Computed values

| Compound | Space group | Case | Functional | Remark | Q⊥c (formation plus migration), stoichiometric crystal at 300 °C [eV] |
|---|---|---|---|---|---|
| moly disilicide | I4/mmm | Mo_Si-V_Si pair | r²SCAN | this method missed its lab check on diffusion in compounds; uses lower magnetic states in which it wasn't relaxed; may not be converged with the cell's size | 6.97 |